DFT results

compound & space group & case & theory & remark & result \\
\hline
titanium & P6$_3$/mmc & Bi_Ti at the unstable stacking fault along the 1/3[$\bar{1}$2$\bar{1}$0] slip path on (10$\bar{1}$0) & RPBE on r²SCAN geometries & not checked against measurements & E$_{seg}$ at the site nearest the fault plane, negative for binding -0.175 eV; minimum segregation energy among sites near the fault, negative if attractive -0.433 eV \\
Al-terminated NiAl(100) slab with one Ta atom substituted for Al in its uppermost atomic plane & - & - & r²SCAN+rVV10 on rescaled rev-vdW-DF2 geometries & the same calculation in rev-vdW-DF2 missed its lab check on pure metals & energy of the impurity at this site relative to the same kind of site 5.7 Å deep (negative means more stable here) 0.00 eV \\